First-principles data

| Formula | Space group | Case | expt. | Functional | Remark | Result |
|---|---|---|---|---|---|---|
| Na3ScCl6 | R3 | on the lattice of Na3LuCl6 | - | GGA-PBEsol | doubtful | average electron effective mass 5.80 m0 |
| Lu2AlNbO7 | Cm | +0.8% biaxial strain in the (001) plane | - | LAK | - | volume per atom 14.6 Å³ per atom |
| Tl2PbBr4 | C2/m | - | - | r²SCAN | - | volume per atom 36.4 Å³ per atom |
| VCo4Ga3 | Cmmm | Cmmm order with 42% unlike pairs | - | r²SCAN+rVV10 | doubtful: it includes the strain energy of another functional's geometry | total energy with respect to the I4/mmm-ordered phase 16.57 meV atom⁻¹ |
| CsTaCl6 | F-43m | - | - | SCAN | - | volume per atom 33.3 Å³ per atom |
| CsRbBr2I4 | R-3m | - | - | GGA-PBEsol | - | bulk elastic modulus 9 GPa |
| ZnAlPSe | R3m | - | - | MACE-MPA-0 (machine-learned potential) | - | lowest zone-centre optic mode frequency (negative when imaginary) 76.99 1/cm |
| CsCl-type UBi | - | - | - | rVV10 | - | Debye temperature from elastic constants 148.1 K |
| In5N2Sb3 | Immm | - | - | SevenNet-0 (machine-learned potential) | - | formation energy per atom 0.33 eV atom⁻¹ |
| AgPt7 | R-3m | - | - | SevenNet-l3i5 (machine-learned potential) | - | Hill shear modulus 54.06 GPa; Young's modulus E in the Hill approximation 149.9 GPa; elastic stiffness constant C11 323.1 GPa; elastic stiffness constant C12 185.8 GPa; elastic stiffness constant C13 163.3 GPa; elastic stiffness constant C33 311.5 GPa |
| FePd8Cu2 | C2/m | -1% biaxial strain in the (001) plane | - | MACE-MPA-0 (machine-learned potential) | - | ΔE vs. the undeformed cell 2.236 meV atom⁻¹; mean biaxial stress (tension positive) -2.478 GPa |
| Pb2MgCdSn2Se6 | C2 | -1.5% biaxial strain in the (010) plane | - | GGA-PBEsol | - | ΔE vs. the undeformed cell 4.019 meV atom⁻¹; mean biaxial stress (tension positive) -1.621 GPa |
| Sc2Hf5ZrN8 | I4/mmm | at 2 GPa | - | PET-OMat-S (machine-learned potential) | - | volume per atom 11.6 Å³ per atom |
| ordered In0.25Sc0.75N | R3m | +3.6% biaxial strain in the (0001) plane, other dimensions held | - | SevenNet-l3i5 (machine-learned potential) | - | ΔE vs. the undeformed cell 35.63 meV atom⁻¹; mean biaxial stress (tension positive) 9.775 GPa |
| BaSc2S4O12 | P-1 | - | - | HSE | - | formation energy per atom -2.25 eV atom⁻¹ |
| ZnPtAg3 | Cm | - | - | HSEsol | - | density of states N(E) averaged over approximately E_F ± 0.4 eV 0.258 states/eV per atom |
| SrO | P63/mmc | +2% biaxial strain in the (11-20) plane | unstrained SrO (rock-salt, Fm-3m): refractive index = 1.88 (at 535 nm) | TASK | - | E_onset (α = 10 μm⁻¹) 5.539 eV; optical reflectance for 589 nm light 7.873 %; real part of the complex refractive index at 589 nm 1.780; optical extinction coefficient at a wavelength of 589 nm 0.000; real part of the complex refractive index at 193 nm 2.173; optical extinction coefficient at a wavelength of 193 nm 0.240 |
| MnB2GeO6 | R-3 | spins ferromagnetic | - | r²SCAN | - | formation energy per atom -2.25 eV atom⁻¹ |
| GaAl2As3 | P3m1 | +1.2% biaxial strain in the (0001) plane | - | TPSSh | - | calculated bandgap 1.74 eV |
| MnAl | Pm-3m | +0.75% uniaxial strain along [111] | unstrained MnAl (τ, P4/mmm): ordered moment = 1.94 μB (for Mn) | WC | - | density of states N(E) averaged over approximately E_F ± 0.2 eV 1.032 states/eV per atom; mean Fermi velocity ⟨v_F⟩ 2.644 10⁵ m/s; near-E_F spin polarization -82.05 %; highest spin magnetic moment among all atomic sites 1.828 μB; ΔE vs. the undeformed cell 0.566 meV atom⁻¹; uniaxial normal stress (compression negative) 1.959 GPa |
| Co2Ni2CuRu2 | Pm | - | - | r²SCAN+rVV10 | doubtful: it includes the strain energy of another functional's geometry | formation energy per atom 0.19 eV atom⁻¹ |
| TaMoN2 | P-6m2 | - | - | HSE | - | volume per atom 10.3 Å³ per atom |
| CuTePSe | R3m | - | - | GGA-PBEsol | - | formation energy per atom 0.08 eV atom⁻¹ |
| TiMoNiAl5 | P2 | - | - | PET-OMat-S (machine-learned potential) | - | formation energy per atom -0.33 eV atom⁻¹ |